First-principles data

Crystal & Space group & Theory & Remark & Result \\
\hline
orthorhombic Ag$_{2}$RbKO$_{4}$ & Amm2 & TASK & doubtful & hole mass (harmonic mean over directions) 3.604 m_e \\
trigonal Ce$_{2}$N$_{2}$Te & P-3m1 & WC & - & hole mass (harmonic mean over directions) 0.963 m_e \\
rhombohedral In$_{2}$AlLaO$_{6}$ & R-3 & r2SCAN+D3(BJ)-ATM & doubtful & hole mass (harmonic mean over directions) 1.920 m_e \\
rhombohedral SnPb$_{4}$Se$_{3}$Te$_{2}$ & R3m & DFT-r2SCAN & doubtful & hole mass (harmonic mean over directions) 0.113 m_e \\
defect chalcopyrite Al$_{2}$HgTe$_{4}$ & - & DFT (LDA) & - & hole mass (harmonic mean over directions) 0.230 m_e \\
trigonal AlGaBP$_{3}$ & P3m1 & rSCAN & - & hole mass (harmonic mean over directions) 0.276 m_e \\
hexagonal Co$_{2}$CuAgO$_{4}$ & P-6m2 & optB86b-vdW & - & hole mass (harmonic mean over directions) 4.002 m_e \\
rhombohedral In$_{7}$P$_{2}$As$_{5}$ & R3m & DFT-r2SCAN & doubtful: the gap is so narrow that the bands may be inverted & hole mass (harmonic mean over directions) 0.062 m_e \\
rhombohedral PbB$_{2}$GeO$_{6}$ & R-3 & DFT-r2SCAN & - & hole mass (harmonic mean over directions) 1.693 m_e \\
rhombohedral Pt$_{3}$S$_{4}$O$_{2}$ & R3 & HSE06+D3(BJ) & - & hole mass (harmonic mean over directions) 0.749 m_e; shear modulus (Hill average) 51.38 GPa; Young's modulus (Hill average) 124.9 GPa; highest zone-centre vibration of the computed cell 470.8 cm⁻¹; energy of mixing from PtO2 and PtS2 in the P-3m1 structure 80.39 meV/atom; Poisson's ratio (Hill average) 0.215 \\
monoclinic Ga$_{2}$In$_{2}$TeS$_{5}$ & Cm & PBEsol+D3(BJ) & - & hole mass (harmonic mean over directions) 0.495 m_e \\
Sr2ScTaO6 & P4/mmm & DFT-PBEsol & doubtful & hole mass (harmonic mean over directions) 0.767 m_e \\
tetragonal RbCs$_{3}$Te$_{2}$ & P-4m2 & AK13 & doubtful & hole mass (harmonic mean over directions) 3.457 m_e \\
monoclinic SnAg$_{2}$BaS$_{2}$Te$_{2}$ & C2 & r2SCAN+SOC & - & hole mass (harmonic mean over directions) 0.522 m_e \\
monoclinic ZnMg$_{4}$S$_{3}$Se$_{2}$ & Cm & BLYP & doubtful & hole mass (harmonic mean over directions) 0.629 m_e \\
orthorhombic B$_{5}$P$_{2}$As$_{2}$Sb & Imm2 & DFT-r2SCAN & - & hole mass (harmonic mean over directions) 0.308 m_e \\
Au2MnZrSe4 & Fmm2 & DFT-PBEsol & - & hole mass (harmonic mean over directions) 0.703 m_e; highest zone-centre vibration of the computed cell 253.2 cm⁻¹; largest spin moment on one atom 4.074 μB \\
orthorhombic ZrCd$_{2}$O$_{4}$ & Pbam & DFT (LDA) & doubtful & hole mass (harmonic mean over directions) 1.200 m_e \\
monoclinic Sb$_{3}$InSe$_{2}$S$_{2}$Te$_{2}$ & Cm & DFT (LDA) & - & hole mass (harmonic mean over directions) 0.247 m_e \\
tetragonal AgLaBa$_{2}$F$_{8}$ & I4/mmm & DFT-PBEsol & doubtful & hole mass (harmonic mean over directions) 7.724 m_e \\
orthorhombic Hg$_{2}$CdS$_{2}$Se & Cmc2$_{1}$ & EV93 & - & hole mass (harmonic mean over directions) 0.202 m_e \\
PbCd2S3 & Imm2 & DFT (LDA) & doubtful & hole mass (harmonic mean over directions) 1.144 m_e \\
monoclinic TaLaCaSrO$_{6}$ & Cm & DFT-r2SCAN & - & hole mass (harmonic mean over directions) 3.598 m_e \\
MgGa2Se4 & I-4 & WC & - & hole mass (harmonic mean over directions) 0.422 m_e \\
rhombohedral ReZnO$_{3}$ & R-3 & r2SCAN+rVV10 & doubtful & hole mass (harmonic mean over directions) 1.280 m_e \\
monoclinic MgCa$_{2}$TeS$_{2}$ & C2/c & DFT-r2SCAN & - & hole mass (harmonic mean over directions) 0.519 m_e; highest zone-centre vibration of the computed cell 311.0 cm⁻¹ \\
rhombohedral AlScY$_{2}$S$_{6}$ & R3 & DFT-r2SCAN & - & hole mass (harmonic mean over directions) 0.556 m_e \\
rhombohedral Sc$_{3}$Y$_{2}$N$_{5}$ & R3m & DFT-r2SCAN & doubtful & hole mass (harmonic mean over directions) 1.785 m_e \\
monoclinic VMgO$_{2}$ & C2/m & MGGAC & doubtful & hole mass (harmonic mean over directions) 3.198 m_e \\
YScSe2O6F2 & Pm & DFT-PBEsol & - & hole mass (harmonic mean over directions) 1.762 m_e \\
Na4HgSb2 & R-3m & DFT-PBEsol & - & hole mass (harmonic mean over directions) 0.497 m_e \\
monoclinic VTaMg$_{4}$As$_{6}$ & Cm & OFR2 & - & hole mass (harmonic mean over directions) 0.584 m_e \\